DFT results

Formula  Space group  Case  Theory  Remark  Result
trigonal Zn2RbCsP2(11-20) slab  P-3m1, #164  film thickness 6.1 Å  HSE06  -  theoretical smallest direct gap 1.693 eV
rhombohedral ZnSc2O4  R3m, #160  neutral missing Sc atom (6-fold site), calculated in a cell of 28 atoms  r2SCAN  -  net spin moment of the cell 3 μB; largest spin moment on one atom 0.767 μB
Ti3VCo4  P4/mmm  (110) surface, 10.4 Å film  PBEsol  -  net magnetic moment 0.2 μB/atom
trigonal AlGeO3(10-10) slab  P-31m, #162  film thickness 8.4 Å  WC  doubtful: it includes the strain energy of another functional's geometry  surface energy 1.3 J/m2